DFT results

Task: estimate the HSE06 result for Sc3AgIn2 (space group P-3m1, no. 164).
Answer: DOS near EF (about ±0.4 eV) 0.518 states/eV per atom

Q: What does PBEsol give for Sc5Co4Sn (space group P4/mmm, no. 123) (remark: doubtful)?
A: The degree of spin polarisation around EF is 6.92 % and the largest local spin magnetic moment μ_spin is 0.360 μ_B.

Q: What does HSE06 give for BaTiAsPO8 (space group P3)?
A: The optical transition energy (median) is 10.90 eV.

Task: estimate the r2SCAN result for Fe2P2O7 (space group P2_1/c, no. 14).
Answer: net magnetic moment μ 0.73 μB per atom

Q: What does PET-OMat-S (machine-learned potential) give for Co8Fe4Si3Ge (space group P4/mmm, no. 123) (remark: doubtful: it relaxed to a cell whose proportions differ from the given one's by over 8%)?
A: The polycrystalline shear modulus in the Voigt-Reuss-Hill approximation is 67.83 GPa, the aggregate Young's modulus Y (VRH) is 181.4 GPa, the Γ-point frequency of the computational cell's topmost phonon branch is 391.4 cm^-1, the ΔH_mix relative to Co2FeSi (Pm-3m) and Co2FeGe (Pm-3m) is -1.343 meV atom⁻¹, the Poisson's ratio (Hill) is 0.337 and the polycrystalline longitudinal elastic wave velocity vl is 5.907 km s⁻¹.

Task: estimate the r2SCAN result for substitutional Al on the Sn site (AlSn) in NiAs-type SnCu (space group P6_3/mmc, no. 194) (1 in 16).
Answer: energy of substitution -0.05 eV

Task: estimate the HSE06 result for a (001) film of TaV5W6 (about 13 Å thick ({110} on the underlying cubic axes)).
Answer: WF 4.94 eV

Q: What does r2SCAN give for La4Y4Sc(001) (space group I4/mmm, no. 139) (10.1 Å film)?
A: The calculated Eg is 0.00 eV.

Task: estimate the r2SCAN result for NiSbO2(010) (space group C222_1, no. 20) (8.4 Å film).
Answer: net magnetic moment μ 0.24 μB per atom

Q: What does r²SCAN+SOC give for Lu3ScC3 (space group Cc, no. 9)?
A: The directionally averaged hole effective mass (harmonic mean) is 0.229 m₀.

Task: estimate the LDA result for VSe2 (space group P6_3/mmc, no. 194) (remark: doubtful: it includes the strain energy of another functional's geometry).
Answer: formation energy per atom -0.71 eV per atom

Task: estimate the MS-PBEl result for a neutral Ta vacancy (VTa) (site 1 of 3) in a sheet of Ta3WSe8 (36-atom cell).
Answer: DOS near EF (about ±0.4 eV) 0.478 states/eV per atom

Q: What does BEEF-vdW give for CdMnBr4 (space group R-3m)?
A: The largest local spin magnetic moment μ_spin is 4.488 μ_B.

Q: What does r²SCAN+D3(BJ) give for SbNbSe4 (space group C2/m)?
A: The average volume per atom is 25.8 Å³/atom.

Q: What does HSE06 give for a neutral Sn antisite on the Ag site (SnAg) (site 2 of 2) in Ag2SnSb (space group P2_1/m, no. 11) (32-atom cell, from the pure elements) (remark: doubtful: it includes the strain energy of another functional's geometry)?
A: The E_f is 0.35 eV.

Task: estimate the r²SCAN+rVV10 result for Mo2AlSiGe2 (space group Amm2, no. 38).
Answer: average volume per atom 14.5 Å³/atom

Q: What does PBEsol give for HfPt2Au (space group P4/mmm, no. 123)?
A: The lowest ω_opt(Γ) (< 0 if imaginary) is 97.55 cm^-1.

Q: What does PBEsol+D3 give for Mg2SSe(110) (space group I-42d, no. 122) (6.1 Å film) (remark: doubtful: it includes the strain energy of another functional's geometry)?
A: The surface energy γ is 0.79 J/m².

Task: estimate the HISS result for LiAgPbMnCl6 (space group R3).
Answer: net magnetic moment μ 0.50 μB per atom

Q: What does HSE06 give for the (110) surface of Ti3Cu2Ga (space group P4/mmm) (5.9 Å film)?
A: The calculated Eg is 0.00 eV.

Q: What does LDA give for a neutral Se antisite on the S site (SeS) (site 2 of 2) in Hf4S2Se5Te (space group P3m1, no. 156) (48-atom cell, from the pure elements) (remark: doubtful: it includes the strain energy of another functional's geometry)?
A: The E_f is 0.48 eV.

Q: What does r²SCAN+rVV10 give for Bi2MnNiO6 (space group P21/c)?
A: The largest local spin magnetic moment μ_spin is 2.747 μ_B.

Q: What does HSE06 give for substitutional Zn on the Cu site (ZnCu) in infinite-layer CaCuO2 (1 in 8)?
A: The energy of substitution is -1.22 eV.

Task: estimate the MACE-MPA-0 (machine-learned potential) result for YCoRuGe2 (space group I-4m2, no. 119).
Answer: C44 56.41 GPa, Poisson's ratio (Hill) 0.306, polycrystalline longitudinal elastic wave velocity vl 5.040 km s⁻¹, aggregate shear-wave velocity VS 2.666 km s⁻¹ and elastic Debye temperature θD 344.6 K